First-principles data

When gaseous SbCl3(OH2) (name: aquatrichloroantimony) is calculated with binary-encounter-Bethe (BEB) theory on G0W0 levels//ωB97X-D3(BJ) (remark: this method missed its lab check), the maximum total ionisation cross section by electron impact is 17.1 Å².
When a Rh atom occupying a C lattice site in 4H-SiC (4H polytype, quasi-cubic (k) C site, charge -1, Rh relaxed off the site, no free-carrier scattering, 1e20 defects/cm³, averaged over directions) is calculated with PBEsol (partly with r2SCAN force constants) + T-matrix and Boltzmann transport (remark: the same calculation in r2SCAN missed its lab check on dopants that give free carriers; the defect's scattering is probably a little low; from a small supercell, whose images affect the defect strongly), the reduction in lattice thermal conductivity at 300 K is 69 % and the Δ(1/κ) at 300 K is 5.2 m K/kW.
When a surface Ti atom (bonded to 7 Si, and to N of the adsorbate; 0.2 Å above the adsorbate-free surface's top heavy atom) beside reacted HfCp(NMe2)3 (split into C6H18HfN3 (on Si and Ti) and C5H5 (on Ti)) on bare C54-phase TiSi2(001) (coverage 0.64 per nm²) is calculated with r2SCAN+rVV10 (remark: the thin slab distorts; the surface is metastable, as it has a lower form; other products may be lower), the min. Ti-Si bond distance is 2.61 Å, the largest bonded Ti–Si distance is 2.86 Å and the Ti–N bond length to the adsorbate is 2.16 Å.
We ran r2SCAN+rVV10 on antipolar orthorhombic (Pbca) ZrO2 (clamped to the polar phase's (011) plane at -1% biaxial strain, in its own lowest orientation) (remark: not checked against measurements) and found that its shortest pseudocubic lattice parameter is 5.036 Å, its intermediate edge length of the pseudocubic cell is 5.079 Å and its longest cell edge in the pseudocubic setting is 5.218 Å.
We ran DFT (PBEsol) on randomly placed Cl atoms on Rh sites in RhAl in Pm-3m (11.8 per 100 lattice sites, or 24% of the Rh sites) (remark: the lattice partly rebuilt itself on relaxing; a cell changed shape, which a film might not allow; not fully relaxed) and found that its rms displacement u_rms of atoms from their lattice sites is 0.60 Å and its largest principal strain against the perfect crystal at equal volume, in any cell, uncertain by up to 2 points is 7.4 %.
When a vacancy on the O sublattice next to an Ag atom occupying a Zn lattice site in B4 ZnO (charge 0, spin 1/2, about Cs symmetry, nucleus: O with 4 Zn at 1.94 to 2.00 Å, 4.35 Å from the atom with the most spin, mean of 2 alike) is calculated with PBEsol on HSE06 geometries (remark: this charge is never the stable one), the isotropic ¹⁷O HFCC is -7.59 MHz, the anisotropic ¹⁷O hyperfine coupling constant b (A∥ = a + 2b) is -3.77 MHz, the ¹⁷O C_Q is -0.78 MHz and the net unpaired spin inside the atomic Voronoi polyhedron is 0.024 electrons.
We ran r2SCAN with semicore states on an O atom (bonded to 2 In and 1 Ga at 1.91 to 2.13 Å) in amorphous indium gallium zinc oxide with an atomic ratio of In:Ga:Zn = 4:1:1 (defect-free, quenched sample 5) (remark: such values missed their lab check; a learned potential made the glass) and found that its ¹⁷O C_Q is 5.29 MHz.
When an extra W atom in amorphous Si2N2O (Fermi level at mid-gap) is calculated with PBEsol on r2SCAN geometries (remark: not checked against measurements; a learned potential made the glass; no lower charge was tried; the guest binds to a flaw of the glass in some cells), the stable charge state q is 0.00 e.
We ran harmonic transition-state theory on optB88-vdW//rev-vdW-DF2 on the reaction Ru(CH2CHCHCH2)(PhEt)* + O* → Ru(cyclo[C(CH2CH2)CHCHCHCHCH])(CH2CHCHCH2)* + OH* on Ru(10-15) precovered with 5.9 O per nm² (1.69 nm² cell, PhEt: ethylbenzene) (remark: the same calculation in rev-vdW-DF2 missed its lab check on clean surfaces' barriers; the layer rearranges into a higher form than its reference, and a lower one may exist; the search may have missed a lower arrangement of the layer; may be too fast, as any rise to the separated fragments isn't counted; further bonds break past the saddle) and found that its log10 of the forward reaction rate per site in s⁻¹ at unit coverages and 200 °C is -2.7, its log10 of the forward reaction rate per site in s⁻¹ at unit coverages and 300 °C is -0.2 and its log10 of the forward reaction rate per site in s⁻¹ at unit coverages and 400 °C is 1.5.
When a freestanding (100)-oriented ZrO2 thin film 6 cation layers thick, cut from the ferroelectric orthorhombic Pca2_1 phase (polar axis c, 1×2 cell, bare, doped with 1 Sn for Zr per 51 Å² cell, dopants in the outermost cation layer) is calculated with r2SCAN+rVV10 (remark: not checked against measurements; the doped film is only metastable), the mean doping-induced bond-vector change in cation layer 1 from the dopant-side face is 0.12 Å, the mean doping-induced bond-vector change in cation layer 2 from the dopant-side face is 0.08 Å, the mean doping-induced bond-vector change in cation layer 3 from the dopant-side face is 0.02 Å, the mean doping-induced bond-vector change in cation layer 4 from the dopant-side face is 0.01 Å, the mean doping-induced bond-vector change in cation layer 5 from the dopant-side face is 0.01 Å and the mean doping-induced bond-vector change in cation layer 6 from the dopant-side face is 0.01 Å.
When AlH(EtCp) adsorbed on Al/Ru-terminated RuAl(110) is calculated with optB88-vdW//rev-vdW-DF2 (remark: the same calculation in rev-vdW-DF2 missed its lab check; an adsorbate's ring lies on the surface, and has nearly left its metal; some starts fell apart, so it may be short-lived), the formation energy referenced to solid Al and gas-phase CH4 and H2 is 4.05 eV.
We ran LAK on r2SCAN geometries on a Ga atom (bonded to 4 O; 3.97 Å from the defect) at interstitial H (charge -1; as a hydroxyl; nearest metals Zn at 2.5 Å, Ga at 2.5 Å, Zn at 2.6 Å, Ga at 2.7 Å and Zn at 2.8 Å) in amorphous indium gallium zinc oxide with an atomic ratio of In:Ga:Zn = 1:1:2 (remark: such values missed their lab check; a learned potential made the glass; metals trap two of the electrons, and in HSE06 such forms are almost never as stable as charge +1; includes a lasting rearrangement of the glass) and found that its C_Q(⁷¹Ga) is 13.0 MHz.
We ran ωB97M-V//ωB97X-D3(BJ) on the gas-phase dissociation VPhCl3⁻ → VCl3 + Ph⁻ (remark: not checked against measurements; far from the other functionals) and found that its ΔE_diss(0 K) is 4.65 eV.
We ran HSE06-D3(BJ)//r2SCAN+rVV10 on the reaction Si2H5* → SiH2* + SiH3* (decomposition of an adsorbed fragment; the group's SiH3 moves to a surface Si atom that is two bonds from its site, and its Si atom bonds to a surface Ge atom that is two bonds from its site) at the two atoms of one dimer (Si-Si2H5 and Si-H) on otherwise clean Si0.5Ge0.5(001)-2×1, strained to the lattice of Si (−2.0%) (2.36 nm² cell) (remark: not checked against measurements; one random arrangement of the alloy; the reference surface isn't in its lowest form) and found that its reaction energy for forming the product at the most favourable site found is -0.80 eV.
We ran r2SCAN+rVV10 on polar orthorhombic (Pca21) ZrO2 with Ti on 12.5% of the cation sites ((111) film at -2% biaxial strain, one quasi-random Zr28Ti4O64 cell, uniform polarization reversal with oxygen crossing the cation planes, through Pbcm) (remark: not checked against measurements) and found that its ferroelectric switching barrier is 83.9 meV per formula unit, its relative energy of the reversed state (initial state = 0, dopants not redistributed) is -4.7 meV per formula unit, its spontaneous polarization P_s (half the switched charge along c) is 66.0 μC cm⁻² and its spontaneous polarization P_s perpendicular to the film plane is 39.3 μC cm⁻².
When [Ce(C5HF6O2)(H2O)6]²⁺(aq) (square antiprismatic, doublet, ligand bound by 2 carbonyl O; ligand, in any protonation state: hexafluoroacetylacetonate) is calculated with ωB97M-V/SMD//B3LYP-D4 with no outer waters, the highest occupied orbital eigenvalue ε_H is -9.182 eV, the E_LUMO (possibly a diffuse state) is -0.327 eV, the Gibbs energy of solvation in a continuum solvent is -973.2 kJ mol⁻¹ and the electric dipole moment μ (centre-of-mass origin) is 28.37 D.
When Rh(CH2CHCHCH2)Cp adsorbed on Rh(211) precovered with 7.9 NH per nm² (1.78 nm² cell) is calculated with r2SCAN+rVV10//rev-vdW-DF2 (remark: the same calculation in rev-vdW-DF2 missed its lab check on clean surfaces; the slab's lower magnetic state isn't used), the formation energy (against Rh(CH2CHCHCH2)Cp(g)) is -1.19 eV.
When the recoil ejection of Ge from the surface of clean rutile GeO2(110) surface (kick along the outward normal to the Ge atom, which has 5 Ge-O bonds to the surface and lies 1.48 Å below the highest atom, 1.07 nm² cell at 0 K, one trajectory after a recoil of 15.68 eV) is calculated with r2SCAN molecular dynamics, the local moment μ_Ge (within atomic spheres, t = 77.42 fs) is 0.40 μB, the local moment μ_Ge (within atomic spheres, t = 95.42 fs) is 0.48 μB and the local moment μ_Ge (within atomic spheres, t = 116.42 fs) is 0.57 μB.
When P trapped at a vacancy of Al in TiAlN2 in I41/amd is calculated with RPBE on rescaled r2SCAN geometries (remark: not checked against measurements; the small cell strains the interstitial, raising its energy; the lone vacancy reconstructs, with one Ti atom moved from its own site to a site of Al), the log10 of the vacancy concentration per host atom required to trap 50% of the P at 100 °C is -47.2, the log10 of the vacancy concentration per host atom required to trap 50% of the P at 400 °C is -26.4 and the log10 of the vacancy concentration per host atom required to trap 50% of the P at 800 °C is -16.7.
When CO on Si-terminated TaSi2(10-12) with 15.7 preadsorbed Si atoms per nm² (1.53 nm² cell) is calculated with rev-vdW-DF2 (remark: an adsorbed state may be short-lived; the layer has a lower arrangement that the search missed; the layer is metastable), the q_ads (Bader) is -1.09 e, the Δφ on adsorption is 0.30 eV and the upper end of the adsorbate's harmonic vibrational spectrum is 1678 cm-1.
We ran rev-vdW-DF2 on hydrogen diffusion from below toward the Mo(111) surface (1.9 H atoms/nm², from its most stable site up to 2.15 Å deep to that on the surface) (remark: this method missed its lab check; run without spin, though it may be magnetic) and found that its overall ΔE‡ (no ZPE correction) is 0.38 eV, its ZPE-corrected barrier minus uncorrected barrier is -0.03 eV and its kinetic prefactor (300 °C) is 1.1e+13 s⁻¹.
We ran LAK on r2SCAN geometries on a Ga atom (with a share of the trapped electrons; neighbours O at 1.89, 1.92 and 2.08 Å; nearest metal Ga at 2.54 Å; 1.28 Å from the defect) at an O vacancy with one H 2.9 Å away (charge -1; as H on metal; the missing O was bonded to 3 Ga; the metals nearest to the vacant site are Ga at 1.3 Å, Ga at 1.6 Å, Ga at 2.6 Å, Ga at 3.5 Å and Ga at 3.5 Å) in amorphous Ga2O3 (remark: such values missed their lab check; a learned potential made the glass; metals trap two of the electrons) and found that its C_Q(⁷¹Ga) is -34.7 MHz and its quadrupolar asymmetry is 0.73.
When a freestanding 0.46-nm-diameter nanowire oriented along the [0001] direction of Ta2N in No. 164 (6 atoms per repeat, as Ta4N2, 300 K, current along the wire) is calculated with PBEsol + non-self-consistent spin-orbit coupling on rescaled r2SCAN geometries (remark: not checked against measurements; run without spin, though it may be magnetic), the G_ball is 2.10 G₀, the specific ballistic conductance G_b/A is 1.00 ×10¹⁵ S/m², the ballistic G/A as a fraction of the bulk value is 1.17 and the relative conductivity σ/σ_bulk (constant-τ approximation, same τ for both) is 0.384.
We ran r2SCAN+rVV10 on SiH2(NEt2)2 adsorbed on bare β-Si3N4(0001) (coverage 0.67 per nm², intact) (remark: partly dissociated, with a bond stretched by over 18%; the surface is metastable, as it has a lower form; at best metastable, as a reacted form is lower in r2SCAN+rVV10) and found that its shortest bond length between an N atom of the adsorbate and an Si atom of the surface is 1.81 Å, its shortest bond length between an Si atom of the adsorbate and an N atom of the surface is 1.76 Å, its largest change in Si-N bond length on adsorption is 0.416 Å, its largest change in C-N bond length on adsorption is 0.062 Å and its largest change in Si-H bond length on adsorption is -0.021 Å.